Computed values

BaTi2SnO6 [Fm-3m], on the lattice of PbTi2SnO6
functional: DFT (PBE)
electron band mass: 0.60 m_e